At the PET-MAD-S 1.6 (machine-learned potential) level, a neutral Li interstitial (Li(i)) in trigonal zirconium ditelluride (P-3m1) (27-atom supercell, Zr-rich conditions) (remark: doubtful: it includes the strain energy of another functional's geometry) shows a defect formation energy of -1.41 eV.

According to PET-OMAD-S (machine-learned potential), a neutral Te-site vacancy (V(Te)) (3-fold site) in triclinic ordered Sb2Se1.5Te1.5 (P-1) (30-atom simulation cell, with respect to the elemental phases) (remark: doubtful: it includes the strain energy of another functional's geometry) has a defect formation energy of 1.33 eV.

At the PBE+D3(BJ) level, neutral antisite Cd on the Zn sublattice (Cd(Zn)) in cubic ordered Zn0.25Cd0.75Te (P-43m) (32-atom simulation cell, with respect to the elemental phases) (remark: doubtful: it includes the strain energy of another functional's geometry) shows a defect formation energy of 0.23 eV.

At the GGA-PBE level, a neutral Sn-site vacancy (V(Sn)) in orthorhombic ordered Sn0.5Si0.5O2 (C222_1) (24-atom simulation cell, with respect to the elemental phases) (remark: doubtful: the cell isn't fully relaxed) shows a defect formation energy of 10.88 eV.

According to MACE-MPA-0 (machine-learned potential), neutral antisite In on the Al sublattice (In(Al)) in tetragonal In2GaAlN4 (I-4) (+1.5% biaxial (001) strain, 32-atom supercell, elemental reference states) has a defect formation energy of 3.39 eV.

According to GGA-PBEsol, a neutral Si vacancy (site 1 of 2) in R8 Si (R-3) (32-atom cell, from the pure elements) has a defect formation energy of 2.51 eV.

At the MACE-MPA-0 (machine-learned potential) level, a neutral Ge vacancy (site 3 of 9) in SnGe9 (Cm) (30-atom cell, Sn-rich) shows a defect formation energy of 0.54 eV.

According to PET-OMat-S (machine-learned potential), a neutral W-site vacancy (V(W)) (site 2 of 2) in rhombohedral Ta3W4 (R3) (35-atom supercell, W-rich conditions) has a defect formation energy of 3.95 eV.

According to GGA-PBEsol, a neutral Ti vacancy (site 3 of 3) in Ti3NbC2 (Imm2) (24-atom cell, from the pure elements) has a defect formation energy of 4.81 eV.

According to LDA, a neutral O-site vacancy (V(O)) (site 2 of 3) in monoclinic Si2GeO6 (C2) (36-atom simulation cell, with respect to the elemental phases) (remark: doubtful: it includes the strain energy of another functional's geometry) has a defect formation energy of 5.95 eV.

At the GGA-PBEsol level, a neutral C vacancy (next to 6 V) in TiVRuC (P-3m1) (32-atom cell, from the pure elements) shows a defect formation energy of 2.05 eV.

At the r²SCAN level, neutral antisite Pt on the Ge sublattice (Pt(Ge)) (site 2 of 3) in monoclinic ordered PtGe0.375Si0.625 (Cm) (32-atom simulation cell, with respect to the elemental phases) shows a defect formation energy of 0.49 eV.

At the GGA-PBE level, a neutral N vacancy (site 1 of 2) in beta-Si3N4 (P63/m) (28-atom cell, Si-rich) shows a defect formation energy of 3.39 eV.

According to r²SCAN, neutral antisite In on the P sublattice (In(P)) (next to 2 Al, 1 Ga and 1 In) in monoclinic InGaAlP3 (Cm) (biaxial ε∥ = +1.6%, (100) plane in the ordered lattice's basis, cell size 36 atoms, μi at pure-element values) (remark: doubtful: it includes the strain energy of another functional's geometry) has a defect formation energy of 3.66 eV.

At the GGA-PBEsol level, a neutral Cu interstitial in Sc2InGaO6 (P-3m1) (30-atom cell, from the pure elements) shows a defect formation energy of 1.69 eV.

At the EAM (force field) level, a neutral vacancy (V(Pd)) (site 1 of 2) in dhcp palladium (P6_3/mmc) (36-atom simulation cell, with respect to the elemental phases) shows a defect formation energy of 1.47 eV.

At the r²SCAN level, a neutral H interstitial (H(i)) in tetragonal CsAgO (I4/mmm) (36-atom simulation cell, with respect to the elemental phases) shows a defect formation energy of 0.95 eV.

At the PET-OMAD-S (machine-learned potential) level, a neutral Mo-site vacancy (V(Mo)) in cubic Laves phase HfMo2 (24-atom supercell, Hf-rich conditions) shows a defect formation energy of 2.53 eV.

According to SevenNet-0 (machine-learned potential), a neutral native B interstitial (B(i)) in cubic calcium hexaboride (Pm-3m) (56-atom supercell, B-rich conditions) has a defect formation energy of 1.59 eV.

At the GGA-PBE level, a neutral Mo-site vacancy (V(Mo)) in rhombohedral MoRe (R-3m) (32-atom supercell, Mo-rich conditions) shows a defect formation energy of 2.22 eV.

According to GGA-PBE, neutral antisite Zn on the Pd sublattice (Zn(Pd)) (site 1 of 2) in orthorhombic Pd2Zn (Pnma) (24-atom supercell, Pd-rich conditions) has a defect formation energy of 1.50 eV.

At the GGA-PBE level, neutral antisite Pd on the As sublattice (Pd(As)) (5-fold site) in tetragonal SrPd2As2 (P4/nmm) (30-atom simulation cell, with respect to the elemental phases) shows a defect formation energy of 1.43 eV.

According to GGA-PBEsol, neutral antisite P on the Cl sublattice (P(Cl)) in rhombohedral Ba2PCl (R-3m) (28-atom simulation cell, with respect to the elemental phases) (remark: doubtful: it includes the strain energy of another functional's geometry) has a defect formation energy of 4.24 eV.

At the SevenNet-l3i5+D3(BJ) (machine-learned potential) level, a neutral native O interstitial (O(i)) in rhombohedral Ag5O6I (R-3c) (24-atom simulation cell, with respect to the elemental phases) shows a defect formation energy of 1.30 eV.